First-principles data

formula & case & functional & remark & result \\
\hline
O-covered Mo(110) (0.50 ML, threefold sites, 2×1) & N atom (bonded to 2 C and Hf, and to Mo of the surface; one of 2 alike) of intact adsorbed HfCp(NMe2)3, at a coverage of 0.89/nm² & r²SCAN ΔSCF on r²SCAN+rVV10 geometries & its lab check passed, but had no case like this; at best metastable, as a reacted form is lower & N 1s binding energy (referenced to the Fermi level, calibrated to one measured line) 398.12 eV \\
β-Si3N4(0001) (6.0 NH2/nm², 6.0 NH/nm²) & N atom (in C2H7NSi; bonded to 2 C and Si) of the adsorbed product of the step N-H* + N-SiH(NMe2)2* → (N)2SiH(NMe2)* + HNMe2 (earlier: SiH(NMe2)3 binds at N-H and loses NMe2 as HNMe2), at a coverage of 0.67/nm² & PBEsol ΔSCF on r²SCAN+rVV10 geometries & its lab check passed, but had no case like this; the product may have lower forms & binding energy Eb of the nitrogen 1s level with respect to the vacuum level of the surface without adsorbates (calibrated to one measured line) 402.53 eV; nitrogen 1s core-electron binding energy shift (ΔCEBE) from the same level in the substrate 1.98 eV \\
a-HfO2 functionalized with OH at 6.7 groups/nm² & N atom (bonded to H, N and C; donating an H bond to O) of intact adsorbed benzotriazole, at a coverage of 0.84/nm² & r²SCAN ΔSCF on r²SCAN+rVV10 geometries & its lab check passed, but had no case like this; one small patch, and a learned potential made the glass & binding energy Eb of the nitrogen 1s level with respect to the vacuum level of the surface without adsorbates (calibrated to one measured line) 405.75 eV \\
bare Rh(111) & N atom (bonded to 2 C and Ta; one of 2 alike) of intact adsorbed Ta(NMe2)5, coverage 1.01 per nm² & RPBE ΔSCF on r²SCAN+rVV10 geometries & its lab check passed, but had no case like this; at best metastable, as a reacted form is lower; the hole is probably overscreened in this small cell; a charge-transfer final state, so the main line may lie higher & N 1s binding energy (referenced to the Fermi level, calibrated to one measured line) 397.85 eV \\
AlN(10-10) slab with each top Al terminated by a single NH2 and each top N by a single H & surface N atom (bonded to H and Al, and to Si of the adsorbate; accepting an H bond from N, donating an H bond to N; 0.1 Å above the adsorbate-free surface's top heavy atom) beside the adsorbed product of the step N-H* + SiMe3(NMe2) → N-SiMe3* + HNMe2, at a coverage of 1.08/nm² & HSE06 ΔSCF on r²SCAN+rVV10 geometries & its lab check passed, but had no case like this; the product may have lower forms & binding energy Eb of the nitrogen 1s level with respect to the vacuum level of the surface without adsorbates (calibrated to one measured line) 401.26 eV; nitrogen 1s core-electron binding energy shift (ΔCEBE) from the same level in the substrate 0.32 eV \\
α-cristobalite SiO2(101) slab with single (Q3) silanols at a coverage of 4.9 nm⁻² & N atom (in C12H29HfN3; bonded to 2 C and Hf; N-C 1.46 Å, N-Hf 2.02 Å; one of 2 alike) of the adsorbed product of the step O-Hf(NEt2)3* + H → O-Hf(NEt2)2(NEtCHMe)* + H2 (earlier: Hf(NEt2)4 binds at O-H and loses NEt2 as HNEt2), at a coverage of 0.61/nm² & PBEsol ΔSCF on r²SCAN+rVV10 geometries & its lab check passed, but had no case like this; the product may have lower forms & binding energy Eb of the nitrogen 1s level with respect to the vacuum level of the surface without adsorbates (calibrated to one measured line) 402.83 eV \\
InGaZnO4 (amorphous, bare surface) & N atom (in C2H6N; bonded to 2 C, and to Ga of the surface) of reacted Ti(NMe2)4 (split into C6H18N3Ti (on O and Zn) and C2H6N (on Ga)), at a coverage of 0.86/nm² & HSE06 ΔSCF on r²SCAN+rVV10 geometries & its lab check passed, but had no case like this; one small patch, and a learned potential made the glass; other products may be lower & binding energy Eb of the nitrogen 1s level with respect to the vacuum level of the surface without adsorbates (calibrated to one measured line) 403.76 eV \\
amorphous Al2O3 with 7.2 OH per nm² & N atom (bonded to 2 C) of intact adsorbed 1,2,4-triazole, coverage 0.90 per nm² & HSE06 ΔSCF on r²SCAN+rVV10 geometries & one small patch, and a learned potential made the glass; the surface is metastable, as it has a lower form & binding energy Eb of the nitrogen 1s level with respect to the vacuum level of the surface without adsorbates (calibrated to one measured line) 404.94 eV \\
Ru(0001) surface with a 1/4 ML p(2×2) oxygen adlayer in hcp hollow sites & N atom (in C6H18HfN3; bonded to 2 C and Hf; one of 2 alike) of the adsorbed product of the step Hf(NMe2)4 → Hf(NMe2)3* + NMe2*, at a coverage of 0.99/nm² & PBEsol ΔSCF on r²SCAN+rVV10 geometries & its lab check passed, but had no case like this; the product may have lower forms; the hole is probably overscreened in this small cell & N 1s binding energy (referenced to the Fermi level, calibrated to one measured line) 397.88 eV \\
bare (100) face of TiN & N atom (bonded to 2 C and Zr) of intact adsorbed Zr(NMe2)4, at a coverage of 0.86/nm² & RPBE ΔSCF on r²SCAN+rVV10 geometries & its lab check passed, but had no case like this; the hole is probably overscreened in this small cell; a charge-transfer final state, so the main line may lie higher & N 1s binding energy (referenced to the Fermi level, calibrated to one measured line) 398.61 eV; nitrogen 1s core-electron binding energy shift (ΔCEBE) from the same level in the substrate 1.39 eV \\
bare (110) face of RuAl & N atom (in C4H11NSi; bonded to 2 C and Si, and to Al of the surface) of reacted SiH3(NEt2) (split into C4H11NSi (on Al and Ru) and 2 × H (on Ru)), at a coverage of 1.00/nm² & PBEsol ΔSCF on r²SCAN+rVV10 geometries & its lab check passed, but had no case like this; other products may be lower & N 1s binding energy (referenced to the Fermi level, calibrated to one measured line) 398.53 eV \\
CoSi2(111) (bare, Si-Co-Si termination) & N atom (in C2H6N; bonded to 2 C, and to Si of the surface) of reacted Ta(NMe2)5 (split into C8H24N4Ta (on Co and Si) and C2H6N (on Si)), at a coverage of 0.91/nm² & r²SCAN ΔSCF on r²SCAN+rVV10 geometries & its lab check passed, but had no case like this; other products may be lower & N 1s binding energy (referenced to the Fermi level, calibrated to one measured line) 398.01 eV \\
pristine p(2×2)-reconstructed Si(100) with buckled dimers & N atom (in C3H8N; bonded to 2 C, and to Si of the surface) of the adsorbed product of the step Hf(NEtMe)4 → Hf(NEtMe)3* + NEtMe*, at a coverage of 0.85/nm² & r²SCAN ΔSCF on r²SCAN+rVV10 geometries & its lab check passed, but had no case like this; the product may have lower forms & binding energy Eb of the nitrogen 1s level with respect to the vacuum level of the surface without adsorbates (calibrated to one measured line) 403.02 eV \\
bare Ir(111) & N atom (bonded to 2 C and Ti, and to Ir of the surface; one of 3 alike) of intact adsorbed Ti(NMe2)4, coverage 0.98 per nm² & r²SCAN ΔSCF on r²SCAN+rVV10 geometries & its lab check passed, but had no case like this & N 1s binding energy (referenced to the Fermi level, calibrated to one measured line) 398.67 eV \\
gaseous trihydrido(trimethylamine)aluminium (AlH3(NMe3)) & N atom (bonded to 3 C and Al), isolated molecule & RPBE ΔSCF on r²SCAN+rVV10 geometries & its lab check passed, but lacked some of these elements & N 1s binding energy (referenced to the vacuum level, calibrated to one measured line) 406.52 eV; N 1s XPS peak shift in binding energy, referenced to N with 3 bonded H neighbours in NH3 vapour 1.00 eV \\
TiN(001)/m-HfO2(010)/TiN(001) stack with 7.5 extra O atoms per nm² & N atom (bonded to 5 Ti at 1.89 to 2.33 Å and 1 Al at 2.28 Å; bonded to the added Al; 0.3 Å into the electrode from the electrode's outer plane) at Al on N's site (in the electrode's outer plane) in a stack & PBEsol ΔSCF on r²SCAN geometries & atoms' shifts narrowly missed their lab check; one small model of the interface; includes a wider rearrangement of the stack; atoms move off their sites & N 1s binding energy relative to the Fermi level, calibrated to one measured line 397.35 eV; ΔBE of N 1s (reference: mean line inside the electrode, defect absent) 0.06 eV; initial-state contribution to the N 1s core-level shift relative to the mean line position inside the electrode without the defect -0.12 eV; final-state (FS) part of the nitrogen 1s photoemission shift from the average line inside the electrode before the defect is introduced 0.18 eV \\
gaseous (3-dimethylaminopropyl)dimethylindium (InMe2(dmp)) & N atom (bonded to 3 C and In), one molecule in free space & RPBE ΔSCF on r²SCAN+rVV10 geometries & its lab check passed, but lacked some of these elements & N 1s binding energy (referenced to the vacuum level, calibrated to one measured line) 405.43 eV; N 1s XPS peak shift in binding energy, referenced to N with 3 bonded H neighbours in NH3 vapour -0.09 eV \\
adsorbate-free Cu (111) facet & N atom (bonded to H, N and C, and to Cu of the surface) of intact adsorbed MeNHNH2, at a coverage of 1.14/nm² & RPBE ΔSCF on r²SCAN+rVV10 geometries & its lab check passed, but had no case like this & N 1s binding energy (referenced to the Fermi level, calibrated to one measured line) 400.91 eV \\